DFT results

## bare NiAl(110), surface Al atom (bonded to 6 Ni and 4 Al, and to Cl of the adsorbate; 0.1 Å above the adsorbate-free surface's top heavy atom) beside intact adsorbed MoOCl4, coverage 1.08 per nm²
r2SCAN ΔSCF on r2SCAN+rVV10 geometries results
remark: its lab check passed, but had no case like this; may be in another magnetic state; its calibration, in a metal, may not carry over; at best metastable, as a reacted form is lower
Al 2p3/2 core-level binding energy relative to E$_F$ (calibrated against one experimental peak): 72.81 eV

## *AlI$_3$ + *CuI → *AlI$_4$ + *Cu on Al-terminated θ-phase CuAl$_2$(001)
harmonic transition-state theory on optB88-vdW//rev-vdW-DF2 results
remark: the same calculation in rev-vdW-DF2 missed its lab check on barriers; further bonds break past the saddle
log10 k$_{fwd}$ (s⁻¹ per site, unit coverages) at 200 °C: 2.7
log10 k$_{fwd}$ (s⁻¹ per site, unit coverages) at 300 °C: 4.5
log10 k$_{fwd}$ (s⁻¹ per site, unit coverages) at 400 °C: 5.7